Simulation summary

At the r2SCAN+rVV10 on rev-vdW-DF2 geometries level, an ordered monolayer of the amine C8H19N (R-NH2 → RNH2*, R = octyl) on bare WC(0001), ending in W (grafting density 5.47 molecules/nm², 2 per simulation cell) (remark: not checked against measurements) shows an energy of reaction per attached molecule starting from the unfunctionalised substrate and the gas (negative if downhill) of -1.64 eV and a work function of the bare surface of 5.15 eV. At the BEEF-vdW on rev-vdW-DF2 geometries level, an ordered monolayer of the phosphonic acid C6H2F5O3P (R-PO(OH)2 → RPO3H* + ½ H2, R = pentafluorophenyl) on bare W(110) substrate (grafting density 3.54 molecules/nm², 2 per simulation cell) (remark: not checked against measurements) shows an energy of reaction per attached molecule starting from the unfunctionalised substrate and the gas (negative if downhill) of -2.58 eV and a work function of the bare surface of 5.07 eV. According to r2SCAN+rVV10 on rev-vdW-DF2 geometries, an ordered monolayer of the thiol C10H5F17S (R-SH → RS* + ½ H2, R = 1H,1H,2H,2H-perfluorodecyl) on bare Ni(111) substrate (grafting density 2.75 molecules/nm², 1 per simulation cell) (remark: not checked against measurements) has an energy of reaction per attached molecule starting from the unfunctionalised substrate and the gas (negative if downhill) of -2.56 eV and a work function of the bare surface of 5.01 eV. At the r2SCAN+rVV10 on rev-vdW-DF2 geometries level, an ordered monolayer of the thiol C18H38S (R-SH → RS* + H*, R = octadecyl, H* on a surface anion) on pristine (1-102) face of the α polymorph of Al₂O₃ (grafting density 2.74 molecules/nm², 2 per simulation cell) (remark: not checked against measurements) shows an energy of reaction per attached molecule starting from the unfunctionalised substrate and the gas (negative if downhill) of -2.90 eV. At the BEEF-vdW on rev-vdW-DF2 geometries level, an ordered monolayer of the carboxylic acid C13H10O2 (R-COOH → RCOO* + H*, R = biphenyl-4-yl, H* on a surface anion) on bare rutile TiO2(110) (2.61 molecules per nm², 1 per cell) (remark: not checked against measurements; sensitive to the slab's thickness) shows an energy of reaction per attached molecule starting from the unfunctionalised substrate and the gas (negative if downhill) of -1.62 eV. At the r2SCAN+rVV10 on rev-vdW-DF2 geometries level, an ordered monolayer of the carboxylic acid C7H6O2 (R-COOH → RCOO* + ½ H2, R = phenyl) on bare Re(0001) (4.36 molecules per nm², 2 per cell) (remark: not checked against measurements; a ring has leant over, and binds through its carbons) shows an energy of reaction per attached molecule starting from the unfunctionalised substrate and the gas (negative if downhill) of -2.07 eV. According to optB88-vdW on rev-vdW-DF2 geometries, an ordered monolayer of the alcohol C10H5F17O (R-OH → RO* + H*, R = 1H,1H,2H,2H-perfluorodecyl, H* on a surface anion) on clean monoclinic ZrO₂(001) (grafting density 3.73 molecules/nm², 1 per simulation cell) (remark: not checked against measurements; the surface may rebuild to a lower form) has an energy of reaction per attached molecule starting from the unfunctionalised substrate and the gas (negative if downhill) of -3.07 eV. At the BEEF-vdW on rev-vdW-DF2 geometries level, an ordered monolayer of the alkyne C20H38 (R-C≡CH → RCC* + ½ H2, R = octadecyl) on bare Al(111) substrate (grafting density 4.84 molecules/nm², 1 per simulation cell) (remark: not checked against measurements; a thicker slab binds a little more weakly) shows an energy of reaction per attached molecule starting from the unfunctionalised substrate and the gas (negative if downhill) of -1.34 eV. According to r2SCAN+rVV10 on rev-vdW-DF2 geometries, an ordered monolayer of the phosphonic acid C4H11O3P (R-PO(OH)2 → RPO3H* + ½ H2, R = butyl) on bare tetragonal W2N(001), of the β-Mo2N type (3.64 molecules per nm², 2 per cell) (remark: not checked against measurements; the uncoated surface has a lower, rebuilt form) has an energy of reaction per attached molecule starting from the unfunctionalised substrate and the gas (negative if downhill) of -4.11 eV. At the BEEF-vdW on rev-vdW-DF2 geometries level, an ordered monolayer of the silanetriol C10H7F17O3Si (O-H* + R-Si(OH)3 → O-Si(OH)2R* + H2O, R = 1H,1H,2H,2H-perfluorodecyl) on hydroxylated wurtzite ZnO(0001), with 5.6 bridging OH per nm² (grafting density 2.22 molecules/nm², 2 per simulation cell) (remark: not checked against measurements; the polar slab has an unscreened field; the silanes aren't cross-linked; protons moved, so the layer isn't quite the equation's product; includes a rearrangement of the surface) shows an energy of reaction per attached molecule starting from the unfunctionalised substrate and the gas (negative if downhill) of -1.87 eV. At the rev-vdW-DF2 level, an ordered monolayer of the thiol C11H25NS (R-SH → RS* + ½ H2, R = 11-aminoundecyl) on bare Ta(110) substrate (grafting density 5.21 molecules/nm², 2 per simulation cell) (remark: not checked against measurements) shows an energy of reaction per attached molecule starting from the unfunctionalised substrate and the gas (negative if downhill) of -3.58 eV, a grafting energy per unit area from the vapour onto the ungrafted surface (negative = favourable) of -18.6 eV/nm² and a work function of the bare surface of 5.06 eV. At the r2SCAN+rVV10 on rev-vdW-DF2 geometries level, an ordered monolayer of the carboxylic acid C5H10O2 (R-COOH → RCOO* + H*, R = butyl, H* on a surface anion) on bare β-Ga2O3(010) (1.46 molecules per nm², 1 per cell) (remark: not checked against measurements; the uncoated surface has a lower, rebuilt form) shows an energy of reaction per attached molecule starting from the unfunctionalised substrate and the gas (negative if downhill) of -3.78 eV. At the BEEF-vdW on rev-vdW-DF2 geometries level, an ordered monolayer of the phosphonic acid C6H6F9O3P (R-PO(OH)2 → RPO3H* + ½ H2, R = 1H,1H,2H,2H-perfluorohexyl) on bare Ru(0001) substrate (grafting density 3.17 molecules/nm², 2 per simulation cell) (remark: not checked against measurements) shows an energy of reaction per attached molecule starting from the unfunctionalised substrate and the gas (negative if downhill) of -1.91 eV and a work function of the bare surface of 5.23 eV. At the BEEF-vdW on rev-vdW-DF2 geometries level, an ordered monolayer of the thiol C7H8S (R-SH → RS* + ½ H2, R = benzyl) on bare Ag(111) substrate (grafting density 3.47 molecules/nm², 1 per simulation cell) (remark: not checked against measurements; without the metal adatoms that real thiolates bind) shows an energy of reaction per attached molecule starting from the unfunctionalised substrate and the gas (negative if downhill) of -0.50 eV. At the rev-vdW-DF2 level, an ordered monolayer of the phosphonic acid C10H6F17O3P (R-PO(OH)2 → RPO3* + H2, R = 1H,1H,2H,2H-perfluorodecyl) on bare NiAl(110) surface (grafting density 2.47 molecules/nm², 2 per simulation cell) (remark: not checked against measurements) shows an energy of reaction per attached molecule starting from the unfunctionalised substrate and the gas (negative if downhill) of -2.79 eV, a grafting energy per unit area from the vapour onto the ungrafted surface (negative = favourable) of -6.9 eV/nm² and a work function of the bare surface of 4.89 eV. At the rev-vdW-DF2 level, an ordered monolayer of the phosphonic acid C12H24F3O3P (R-PO(OH)2 → RPO3H* + H*, R = 12,12,12-trifluorododecyl, H* on a surface anion) on bare AlN(10-10) surface (grafting density 3.24 molecules/nm², 1 per simulation cell) (remark: not checked against measurements; protons moved, so the layer isn't quite the equation's product) shows an energy of reaction per attached molecule starting from the unfunctionalised substrate and the gas (negative if downhill) of -7.45 eV and a grafting energy per unit area from the vapour onto the ungrafted surface (negative = favourable) of -24.1 eV/nm². According to BEEF-vdW on rev-vdW-DF2 geometries, an ordered monolayer of the amine C6H7N (R-NH2 → RNH2*, R = phenyl) on bare Mo(110) substrate (grafting density 4.09 molecules/nm², 2 per simulation cell) (remark: not checked against measurements) has an energy of reaction per attached molecule starting from the unfunctionalised substrate and the gas (negative if downhill) of -0.58 eV. At the BEEF-vdW on rev-vdW-DF2 geometries level, an ordered monolayer of the phosphonic acid C11H26NO3P (R-PO(OH)2 → RPO3H* + ½ H2, R = 11-aminoundecyl) on bare Au(111) substrate (grafting density 4.58 molecules/nm², 1 per simulation cell) (remark: not checked against measurements; without the herringbone reconstruction) shows an energy of reaction per attached molecule starting from the unfunctionalised substrate and the gas (negative if downhill) of -0.70 eV and a work function of the bare surface of 5.34 eV. At the rev-vdW-DF2 level, an ordered monolayer of the thiol C6H5F9S (R-SH → RS* + ½ H2, R = 1H,1H,2H,2H-perfluorohexyl) on bare Co(0001) substrate (grafting density 3.81 molecules/nm², 2 per simulation cell) (remark: not checked against measurements) shows an energy of reaction per attached molecule starting from the unfunctionalised substrate and the gas (negative if downhill) of -2.13 eV, a grafting energy per unit area from the vapour onto the ungrafted surface (negative = favourable) of -8.1 eV/nm² and a work function of the bare surface of 5.23 eV. At the r2SCAN+rVV10 on rev-vdW-DF2 geometries level, an ordered monolayer of the carboxylic acid C7H6O2 (R-COOH → RCOO* + H*, R = phenyl, H* on a surface anion) on bare tetragonal SrTiO3(001), SrO-ended (grafting density 2.2 molecules/nm², 2 per simulation cell) (remark: not checked against measurements) shows an energy of reaction per attached molecule starting from the unfunctionalised substrate and the gas (negative if downhill) of -2.89 eV. At the rev-vdW-DF2 level, an ordered monolayer of the thiol C18H38S (R-SH → RS* + ½ H2, R = octadecyl) on bare ZrN(100) surface (grafting density 3.18 molecules/nm², 1 per simulation cell) (remark: not checked against measurements) shows an energy of reaction per attached molecule starting from the unfunctionalised substrate and the gas (negative if downhill) of -3.32 eV, a grafting energy per unit area from the vapour onto the ungrafted surface (negative = favourable) of -10.6 eV/nm² and a work function of the bare surface of 2.73 eV. At the rev-vdW-DF2 level, an ordered monolayer of the alkyne C10H18 (R-C≡CH → RCC* + ½ H2, R = octyl) on bare RuAl(110) (3.19 molecules per nm², 2 per cell) (remark: not checked against measurements; r2SCAN+rVV10's magnetism here may be an artefact) shows an energy of reaction per attached molecule starting from the unfunctionalised substrate and the gas (negative if downhill) of -2.69 eV, a grafting energy per unit area from the vapour onto the ungrafted surface (negative = favourable) of -8.6 eV/nm² and a work function of the bare surface of 4.96 eV. According to optB88-vdW on rev-vdW-DF2 geometries, an ordered monolayer of the carboxylic acid C5H10O2 (R-COOH → RCOO* + H*, R = butyl, H* on a surface anion) on bare MgO(100) surface (grafting density 4.55 molecules/nm², 2 per simulation cell) (remark: not checked against measurements) has an energy of reaction per attached molecule starting from the unfunctionalised substrate and the gas (negative if downhill) of -1.99 eV. According to rev-vdW-DF2, an ordered monolayer of the amine C10H6F17N (R-NH2 → RNH2*, R = 1H,1H,2H,2H-perfluorodecyl) on bare SnO₂(110) in the rutile structure (grafting density 1.86 molecules/nm², 2 per simulation cell) (remark: not checked against measurements; sensitive to the slab's thickness) has an energy of reaction per attached molecule starting from the unfunctionalised substrate and the gas (negative if downhill) of -2.55 eV and a grafting energy per unit area from the vapour onto the ungrafted surface (negative = favourable) of -4.8 eV/nm². According to optB88-vdW on rev-vdW-DF2 geometries, an ordered monolayer of the carboxylic acid C9H18O2 (R-COOH → RCOO* + ½ H2, R = octyl) on bare Nb(110) substrate (grafting density 5.21 molecules/nm², 2 per simulation cell) (remark: not checked against measurements; a carboxylate has bent over, and binds through its carbon too) has an energy of reaction per attached molecule starting from the unfunctionalised substrate and the gas (negative if downhill) of -3.87 eV. At the rev-vdW-DF2 level, an ordered monolayer of the aminosilane C8H21NSi (O-H* + R-SiMe2(NMe2) → O-SiMe2R* + HNMe2, R = butyl) on Si(111), with one OH on each top Si atom (grafting density 2.23 molecules/nm², 2 per simulation cell) (remark: not checked against measurements) shows an energy of reaction per attached molecule starting from the unfunctionalised substrate and the gas (negative if downhill) of -1.05 eV and a grafting energy per unit area from the vapour onto the ungrafted surface (negative = favourable) of -2.3 eV/nm². At the r2SCAN+rVV10 on rev-vdW-DF2 geometries level, an ordered monolayer of the sulfonic acid C8H18O3S (R-SO3H → RSO3* + H*, R = octyl, H* on a surface anion) on bare hexagonal La₂O₃(0001) (grafting density 3.74 molecules/nm², 2 per simulation cell) (remark: not checked against measurements; includes a rearrangement of the surface) shows an energy of reaction per attached molecule starting from the unfunctionalised substrate and the gas (negative if downhill) of -3.44 eV. According to rev-vdW-DF2, an ordered monolayer of the alkene C20H40 (C-H* + R-CH=CH2 → C-CH2CH2R*, R = octadecyl) on H-covered diamond(111) with one H per top C site (grafting density 4.56 molecules/nm², 1 per simulation cell) (remark: not checked against measurements) has an energy of reaction per attached molecule starting from the unfunctionalised substrate and the gas (negative if downhill) of -1.84 eV and a grafting energy per unit area from the vapour onto the ungrafted surface (negative = favourable) of -8.4 eV/nm². According to rev-vdW-DF2, an ordered monolayer of the sulfonic acid C10H5F17O3S (R-SO3H → RSO3* + ½ H2, R = 1H,1H,2H,2H-perfluorodecyl) on bare Pt(111) (2.5 molecules per nm², 1 per cell) (remark: not checked against measurements) has an energy of reaction per attached molecule starting from the unfunctionalised substrate and the gas (negative if downhill) of -1.01 eV, a grafting energy per unit area from the vapour onto the ungrafted surface (negative = favourable) of -2.5 eV/nm² and a work function of the bare surface of 5.99 eV. According to BEEF-vdW on rev-vdW-DF2 geometries, an ordered monolayer of the alkyne C8H6 (R-C≡CH → RCC* + ½ H2, R = phenyl) on bare Ir(111) substrate (grafting density 5.24 molecules/nm², 2 per simulation cell) (remark: not checked against measurements; a thicker slab probably binds a little more strongly) has an energy of reaction per attached molecule starting from the unfunctionalised substrate and the gas (negative if downhill) of -1.12 eV. According to optB88-vdW on rev-vdW-DF2 geometries, an ordered monolayer of the phosphonic acid C11H26NO3P (R-PO(OH)2 → RPO3H* + H*, R = 11-aminoundecyl, H* on a surface anion) on clean monoclinic HfO₂(001) (grafting density 3.79 molecules/nm², 1 per simulation cell) (remark: not checked against measurements; the surface may rebuild to a lower form) has an energy of reaction per attached molecule starting from the unfunctionalised substrate and the gas (negative if downhill) of -4.89 eV. At the BEEF-vdW on rev-vdW-DF2 geometries level, an ordered monolayer of the phosphonic acid C4H11O3P (R-PO(OH)2 → RPO3H* + H*, R = butyl, H* on a surface anion) on bare RuO2(110) (5.1 molecules per nm², 2 per cell) (remark: not checked against measurements; r2SCAN+rVV10's magnetism here may be an artefact; not every molecule is bonded to the surface; a proton has passed between the heads, so the equation gives their average form; without spin, though the layer may be magnetic) shows an energy of reaction per attached molecule starting from the unfunctionalised substrate and the gas (negative if downhill) of -2.01 eV.